Relaxed structures from a DFT study of a Ga vacancy near the interface of SiO2 on GaN(1-100)

They can include metastable forms and reference structures, such as a clean host or a free molecule. Learned potentials proposed many of the starting structures, and made any amorphous part.

A periodic cell (Ga159H8N160O140Si70, charge -2, net moment 1 μB), relaxed in HSE06:
537
Lattice="12.7344 10.3688 0 -12.7344 10.3688 0 -0.7418 0.9081 25.2844" pbc="T T T"
N -1.836 4.699 0.417
N -1.836 15.076 0.422
Ga -1.825 2.725 0.601
N 4.577 4.835 0.634
Ga 1.392 8.048 0.613
N -11.266 10.035 0.604
N 1.473 10.035 0.596
Ga -1.827 13.091 0.617
N 4.585 15.204 0.629
Ga 1.398 18.411 0.611
Ga 1.41 2.791 0.696
N -5.015 4.606 0.698
N 1.4 4.742 0.676
Ga -1.8 7.94 0.666
Ga -4.986 8.023 0.71
Ga 7.741 8.009 0.705
N -1.881 9.891 0.654
N 10.857 9.887 0.65
Ga 1.414 13.166 0.669
N -5.02 14.985 0.704
N 1.409 15.122 0.662
Ga -1.799 18.296 0.664
Ga -8.174 8.057 0.814
Ga 4.553 8.052 0.812
N -8.107 10.012 0.835
N 4.627 10.008 0.827
Ga -8.133 13.244 0.817
Ga 4.602 13.243 0.801
N -5.031 9.988 0.912
N 7.702 9.983 0.908
Ga 7.739 13.06 0.943
Ga -4.996 13.068 0.956
Ga -0.21 0.234 1.506
Ga -0.247 5.42 1.478
Ga -0.209 10.619 1.514
N -0.192 12.562 1.538
Ga -0.242 15.785 1.485
N -0.22 2.185 1.574
Ga -3.391 5.36 1.552
Ga 2.972 5.476 1.602
N -3.386 7.303 1.632
N -0.182 7.367 1.588
Ga -3.388 15.72 1.573
Ga 2.972 15.847 1.598
N -3.393 17.678 1.623
N -0.174 17.747 1.582
Ga -6.558 5.424 1.658
Ga 6.176 5.42 1.667
N -6.568 7.366 1.69
N 2.92 7.418 1.673
N 6.159 7.366 1.69
Ga -9.741 10.648 1.7
Ga -3.38 10.6 1.749
Ga 9.351 10.575 1.729
Ga 2.989 10.651 1.693
N -3.341 12.537 1.722
N 9.409 12.521 1.724
N -9.75 12.598 1.688
N 2.995 12.601 1.673
N 2.929 17.791 1.672
Ga -6.578 10.64 1.849
Ga 6.15 10.63 1.84
N -6.622 12.577 1.842
N 6.121 12.57 1.83
N -0.215 15.158 3.339
Ga -0.223 2.811 3.42
N -3.383 4.76 3.418
N -0.228 4.774 3.35
N 2.975 4.805 3.437
Ga -0.201 8.003 3.429
N -0.189 9.944 3.368
Ga -0.248 13.18 3.423
N -3.38 15.14 3.423
N 2.981 15.179 3.431
Ga -0.202 18.371 3.425
N -0.198 20.343 3.374
Ga -3.358 2.808 3.524
Ga 2.975 2.849 3.51
Ga -9.788 8.022 3.507
Ga -6.566 7.999 3.532
Ga -3.379 7.971 3.474
Ga 2.941 8.021 3.505
Ga 6.164 7.99 3.532
Ga 9.358 7.96 3.47
N -3.383 9.907 3.529
N 9.349 9.928 3.525
N -9.762 9.98 3.502
N 2.971 9.977 3.496
Ga 2.972 13.222 3.493
N -6.578 15.168 3.5
N 6.158 15.163 3.492
N -6.581 9.945 3.614
N 6.149 9.943 3.61
Ga -6.562 13.215 3.626
Ga -3.298 13.173 3.584
Ga 6.154 13.214 3.606
Ga -1.787 5.408 4.348
Ga 1.355 5.417 4.341
N -1.727 12.494 4.296
Ga 1.344 15.796 4.335
N -1.771 2.164 4.411
N 1.36 2.203 4.379
Ga -4.962 5.411 4.392
Ga 4.555 5.436 4.406
N -4.967 7.348 4.422
N -1.774 7.349 4.388
N -8.187 7.384 4.426
N 1.36 7.363 4.412
N 4.539 7.383 4.425
N 7.765 7.362 4.422
Ga -11.376 10.614 4.373
Ga -1.765 10.642 4.385
Ga 1.346 10.615 4.364
Ga 10.965 10.565 4.391
N 7.777 12.548 4.445
N 1.378 12.568 4.358
Ga -4.945 15.774 4.405
Ga -1.778 15.753 4.39
Ga 4.55 15.808 4.401
N -1.77 17.756 4.359
N 1.364 17.752 4.412
Ga -8.185 10.615 4.464
Ga -4.948 10.598 4.465
Ga 4.539 10.611 4.457
Ga 7.771 10.586 4.455
N -4.953 12.55 4.454
N -8.196 12.569 4.458
N 4.545 12.566 4.452
Ga -1.795 2.812 6.236
Ga 1.358 2.825 6.22
N -4.972 4.77 6.232
N -1.798 4.768 6.199
N 1.361 4.782 6.194
N 4.553 4.795 6.242
Ga -1.788 8.004 6.229
Ga 1.367 8.005 6.245
N -1.797 9.938 6.22
N 10.952 9.933 6.226
N -11.36 9.977 6.213
N 1.365 9.954 6.204
Ga 1.364 13.228 6.166
N -4.977 15.15 6.238
N 1.377 15.167 6.186
N 4.563 15.159 6.238
N -1.78 15.344 6.204
Ga -1.779 18.3 6.233
Ga -8.18 8.018 6.268
Ga -4.972 8.005 6.258
Ga 4.544 8.01 6.268
Ga 7.762 7.995 6.264
N -4.978 9.934 6.274
N -8.184 9.965 6.278
N 4.539 9.963 6.273
N 7.752 9.957 6.276
Ga -8.182 13.207 6.277
Ga -4.91 13.183 6.295
Ga 4.552 13.206 6.267
Ga 7.767 13.185 6.27
Ga 1.375 18.386 6.253
Ga -3.378 5.408 7.15
Ga -0.22 5.416 7.143
Ga 2.95 5.425 7.136
Ga -0.238 10.558 7.134
N -9.794 12.563 7.148
N 2.948 12.563 7.135
Ga -3.336 15.74 7.135
Ga -6.557 15.781 7.148
Ga -0.243 15.783 7.126
Ga 2.949 15.801 7.131
Ga 6.166 15.789 7.147
N -0.219 2.177 7.156
N -3.37 7.35 7.157
N -6.583 7.366 7.168
N -0.202 7.364 7.202
N 2.948 7.377 7.203
N 6.139 7.372 7.169
Ga -9.781 10.608 7.16
Ga -6.565 10.62 7.156
Ga 2.933 10.608 7.15
Ga 6.146 10.598 7.157
Ga 9.368 10.577 7.152
Ga -3.373 10.652 7.161
N 9.355 12.544 7.181
N -6.601 12.568 7.162
N 6.16 12.557 7.162
N -3.391 17.75 7.173
N -0.166 17.769 7.223
N 2.964 17.753 7.202
Ga -0.212 20.95 7.153
N -3.518 12.494 7.3
N -0.018 12.47 7.263
Ga -0.226 2.824 8.976
N -3.384 4.77 8.996
N -0.223 4.782 8.99
N 2.951 4.79 8.973
Ga -6.587 8.017 8.999
Ga -3.365 8.009 8.981
Ga 6.141 8.006 9.001
N -3.38 9.941 9.004
N -0.214 9.946 8.989
N -9.778 9.968 8.993
N -6.586 9.964 8.984
N 2.946 9.968 8.986
N 6.138 9.96 8.983
N 9.349 9.971 8.997
Ga -9.772 13.2 8.966
Ga -6.557 13.196 8.987
Ga -3.407 13.193 8.999
Ga -0.271 13.231 9.001
Ga 2.943 13.203 8.954
Ga 6.158 13.202 8.985
Ga 9.339 13.189 9.014
N -6.569 15.158 8.998
N -3.388 15.154 9.015
N -0.223 15.17 9.001
N 2.952 15.162 8.969
N 6.167 15.153 8.991
Ga -3.371 18.375 8.981
N -0.206 20.338 8.999
Ga -0.188 8.004 9.051
Ga 2.95 8.021 9.052
Ga -0.179 18.386 9.053
Ga 2.957 18.391 9.053
N -1.804 2.196 9.94
N 1.367 2.176 9.863
Ga -4.969 5.399 9.927
Ga -1.808 5.401 9.945
Ga 1.367 5.447 9.902
Ga 4.559 5.433 9.871
N -4.972 7.346 9.86
N 7.756 7.357 9.869
Ga -11.355 10.579 9.932
Ga -8.177 10.594 9.9
Ga -4.986 10.636 9.864
Ga -1.8 10.605 9.898
Ga 1.362 10.582 9.92
Ga 4.541 10.59 9.896
Ga 7.733 10.616 9.867
Ga 10.943 10.603 9.906
N 1.356 12.548 9.86
N -8.174 12.553 9.872
N 4.554 12.551 9.859
N 7.733 12.574 9.948
Ga -4.965 15.765 9.933
Ga -1.816 15.782 9.941
Ga 1.364 15.823 9.901
Ga 4.555 15.807 9.866
N -1.783 7.349 9.952
N -8.182 7.388 9.978
N 4.542 7.387 9.98
N -5.019 12.583 10.006
N -1.812 12.563 9.961
N -1.782 17.74 9.955
N 1.397 7.392 10.078
N 1.406 17.768 10.086
Ga 1.373 2.869 11.634
Ga -4.964 8.035 11.635
Ga 7.767 8.031 11.643
Ga 1.368 13.24 11.632
N 1.356 4.831 11.716
N 4.556 4.802 11.682
N -1.789 9.95 11.725
N -8.204 9.957 11.726
N -5.018 9.975 11.672
N 4.526 9.957 11.721
N 7.715 9.978 11.672
N 10.945 9.954 11.727
Ga -8.182 13.211 11.665
Ga 4.546 13.213 11.653
N 1.36 15.203 11.719
N 4.559 15.169 11.672
Ga -1.799 2.844 11.77
N -4.949 4.771 11.794
N -1.833 4.791 11.804
Ga -8.158 8.024 11.835
Ga -1.783 8.004 11.762
Ga 4.572 8.022 11.837
N -11.351 9.932 11.761
N 1.379 9.932 11.751
Ga -5.031 13.203 11.832
Ga -1.807 13.217 11.779
Ga 7.71 13.198 11.802
N -4.954 15.149 11.815
N -1.831 15.168 11.81
Ga -1.781 18.374 11.767
Ga 1.403 8.012 12.001
Ga 1.409 18.38 12.005
N -9.79 12.597 12.522
N 2.946 12.596 12.514
N -0.17 2.146 12.612
Ga 2.979 5.408 12.65
N -6.485 7.329 12.606
N 6.243 7.335 12.613
N -3.417 7.418 12.645
Ga -3.415 10.581 12.583
Ga 9.32 10.58 12.584
N -0.166 12.516 12.618
N 9.332 12.513 12.634
Ga 6.144 15.742 12.64
Ga 2.982 15.776 12.647
Ga -0.219 5.367 12.741
Ga -6.601 10.545 12.66
Ga -0.209 10.546 12.683
Ga 6.127 10.543 12.654
Ga -9.774 10.615 12.711
Ga 2.953 10.614 12.703
N -6.659 12.506 12.748
N -3.402 12.514 12.659
N 6.086 12.507 12.716
Ga -6.594 15.743 12.656
Ga -0.218 15.737 12.744
N -3.417 17.796 12.651
Ga -0.204 20.912 12.687
Ga -3.397 5.439 12.804
Ga -3.395 15.812 12.808
N -0.245 7.321 12.904
N -0.245 17.694 12.908
N 3.099 7.368 13.104
N 3.105 17.734 13.103
H -3.364 12.772 13.643
H 9.359 12.786 13.616
Si 0.029 2.764 14.236
O -0.196 4.342 14.247
O 2.864 4.447 14.153
Si -6.36 7.963 14.246
Si -3.518 8.18 14.244
O -6.642 9.531 14.184
O 6.09 9.541 14.184
O -3.572 9.772 14.183
O 9.156 9.78 14.186
H -9.851 10.286 14.196
H 2.88 10.284 14.188
Si 0.043 13.133 14.24
Si -9.855 13.232 14.16
Si 2.896 13.228 14.153
O -6.771 14.777 14.19
O 2.894 14.812 14.15
O 5.986 14.774 14.173
Si -3.521 18.556 14.249
Si 6.37 7.972 14.25
O -0.229 9.614 14.262
Si -7.002 13.208 14.341
Si 5.753 13.205 14.316
O -0.177 14.713 14.252
O -0.229 19.986 14.267
Si -0.589 8.078 14.502
Si -0.59 18.449 14.505
O -3.284 5.044 14.591
O -3.259 15.435 14.598
O 1.494 2.302 14.782
O -8.486 12.729 14.836
O 1.512 12.673 14.783
O 4.273 12.717 14.812
O -7.52 7.077 14.945
Si 3.632 7.485 14.874
O -4.905 7.602 14.885
O 7.825 7.613 14.889
O -2.132 7.755 14.932
Si 3.638 17.846 14.871
O -2.133 18.138 14.939
O 5.21 7.09 14.951
O -1.093 1.94 15.056
O -1.076 12.309 15.064
O 6.668 12.535 15.434
O -6.101 12.535 15.468
O -9.046 8.909 15.676
O 3.68 8.917 15.68
O 2.85 6.454 15.837
O 0.156 7.394 15.755
O 2.851 16.818 15.835
O 0.154 17.759 15.756
Si -3.384 4.729 16.16
Si -3.372 15.103 16.16
O -4.843 4.157 16.52
O -4.834 14.524 16.493
Si -1.375 2.315 16.594
O -2.36 3.56 16.602
Si -1.365 12.688 16.599
O -2.349 13.933 16.602
Si -5.471 13.103 16.832
Si 7.255 13.094 16.822
O -4.49 11.884 17.154
O 8.234 11.88 17.161
O 0.023 2.735 17.269
O -3.131 5.889 17.256
Si -8.836 9.159 17.277
Si 3.896 9.164 17.282
O 0.032 13.107 17.276
O -3.133 16.255 17.267
Si 0.096 7.593 17.37
O -1.961 11.428 17.409
O 10.765 11.423 17.403
Si 0.094 17.959 17.371
Si 2.784 6.421 17.464
Si 2.785 16.786 17.462
O 0.402 9.167 17.584
O -9.938 10.29 17.642
O 0.4 19.532 17.583
O 2.796 10.296 17.65
O 1.244 6.593 17.923
O 1.245 16.96 17.922
O -9.103 7.706 17.956
O 3.629 7.71 17.959
O -7.45 9.627 17.998
O 5.282 9.628 18.004
O 3.414 5.103 18.147
O 6.275 13.347 18.062
O -6.417 13.378 18.094
O 3.411 15.466 18.145
O -1.25 7.293 18.187
Si -3.372 11.474 18.198
Si 9.358 11.474 18.2
O -1.25 17.659 18.191
Si -11.289 9.987 18.478
Si 1.444 9.991 18.485
Si -2.618 6.557 18.627
Si -2.618 16.925 18.635
Si 0.439 2.508 18.809
O -3.705 10.05 18.797
O 9.026 10.053 18.805
Si 0.435 12.879 18.819
O 1.66 3.457 19.111
O -3.788 7.54 19.138
O -11.915 11.337 19.054
O 0.819 11.339 19.063
O 1.65 13.834 19.132
O -3.788 17.911 19.142
Si 3.107 4.044 19.341
O -3.312 12.624 19.335
O 9.428 12.629 19.331
Si 3.101 14.415 19.347
O -8.567 13.21 19.398
O 4.154 13.207 19.409
Si 5.737 12.949 19.521
Si -6.985 12.955 19.533
Si -7.103 9.867 19.59
Si 5.627 9.864 19.598
O 1.848 9.01 19.676
O 1.851 19.379 19.672
O -0.766 2.943 19.768
Si -4.176 8.929 19.839
Si 8.557 8.929 19.844
O -6.686 11.407 19.814
O 6.039 11.405 19.825
O -0.776 13.311 19.771
O -2.301 5.626 19.937
O -2.302 15.997 19.946
O -5.792 9.006 20.038
O 6.942 9.007 20.046
Si -2.125 2.408 20.431
Si -2.133 12.775 20.437
O -8.42 9.598 20.513
O 4.311 9.588 20.521
O 6.406 13.797 20.733
O 3.111 4.711 20.801
Si -9.807 8.801 20.837
Si 2.922 8.789 20.841
O -6.334 13.786 20.764
O 3.116 15.091 20.8
O 3.345 7.256 20.917
O 3.352 17.637 20.924
O -1.839 11.293 20.964
O 10.899 11.293 20.957
O -4.562 5.334 21.158
O 5.479 5.811 21.227
O -3.311 9.123 21.208
O 9.427 9.124 21.21
O -4.568 15.703 21.157
O 5.485 16.187 21.221
Si -2.961 5.098 21.329
Si -2.967 15.466 21.337
O -2.626 3.518 21.482
Si 3.884 5.899 21.535
O -2.635 13.885 21.485
Si 6.7 15.161 21.546
Si 3.891 16.277 21.534
Si -6.036 15.16 21.559
O -0.68 9 21.782
Si -2.022 9.927 21.805
O -0.67 19.375 21.776
Si -2.015 20.296 21.799
O -10.67 9.175 22.135
O 2.056 9.152 22.14
O -2.378 5.777 22.71
O -2.388 16.143 22.718
Si 0.581 9.298 22.797
Si 0.589 19.677 22.793
O 3.482 5.802 23.108
O -12.412 10.891 23.118
O 0.324 10.883 23.116
O 3.49 16.175 23.106
O 6.709 15.044 23.165
O -6.019 15.053 23.175
O -2.215 10.436 23.314
O 10.532 10.438 23.308
O 8.218 11.038 23.834
O -4.526 11.054 23.837
O 2.644 11.249 23.842
O -4.457 6.592 23.941
O -7.307 11.071 23.898
O 5.437 11.07 23.89
O -10.101 11.258 23.856
O -4.461 16.977 23.949
Si -2.853 6.466 24.114
O -7.095 6.81 24.121
O 5.631 6.811 24.123
Si -2.857 16.835 24.124
O 0.566 18.814 24.148
O 0.552 8.437 24.155
Si -5.828 5.848 24.257
Si -2.994 11.411 24.306
Si 9.747 11.402 24.3
Si -11.631 11.661 24.274
Si 1.113 11.658 24.265
O 0.834 13.223 24.349
Si -5.828 16.226 24.268
O -2.646 2.596 24.37
O 0.793 2.853 24.373
Si 4.044 6.619 24.378
O -2.301 7.926 24.38
O -2.651 12.971 24.37
Si 4.05 16.992 24.376
O -2.297 18.298 24.372
O -9.237 8.103 24.525
O 3.485 8.097 24.526
H -5.688 8.724 24.48
H 7.02 8.733 24.472
Si -8.701 11.671 24.516
Si 4.039 11.664 24.506
O 4.088 13.257 24.544
Si -5.876 11.543 24.562
Si 6.867 11.533 24.554
O -8.672 13.263 24.553
O -5.816 13.114 24.67
O 6.96 13.105 24.662
H 0.69 5.987 24.996
H 0.698 16.376 24.986
